Computed values

compound; symmetry; theory; optical dielectric constant (real part, 633 nm); Im(ε) at 633 nm
Al₂GaSrZn; Imm2; r2SCAN meta-GGA; 6.6; 27
GeScZn; P6₃/mmc; r2SCAN meta-GGA; 5.0; 23
ZrTi2In; P4/mmm; r2SCAN meta-GGA; 1.5; 22
Ge₂Pt₇Ti; I4/mmm; r2SCAN meta-GGA; 0.22; 32
CuAg2Zn3; Cmmm; r2SCAN meta-GGA; -13; 3.8
GeIr₂La₂; C2/c; r2SCAN meta-GGA; 4.2; 19
Ag₅Au₆Pd; C2/m; r2SCAN meta-GGA; -11; 6.1
Cu2AuAl2; C2/m; r2SCAN meta-GGA; -11; 20
CoNi; Pmmn; r2SCAN meta-GGA; -13; 32
Ag₅Ga₄Zn₂; C2/m; r2SCAN meta-GGA; -18; 28
VMoN2; P63/mmc; r2SCAN meta-GGA; 1.5; 16
Pt2Cu3Zn; P21/m; r2SCAN meta-GGA; -9.9; 16